Calculated properties

Al2 Cu1 Ni3(110) surface (P4/mmm), film 8.2 angstroms in thickness by HSE06 → work function 4.7 eV